First-principles data

[DFT-PBEsol] GaBAl2As2Sb2 (space group Cm, #8), (0 1 0) facet, 6.0 Å film: mean distance to the closest neighbouring atom = 2.317 angstrom, slab thickness d between the centres of the outermost atoms = 4.914 angstrom, minimum atomic pair distance r_min = 2.026 angstrom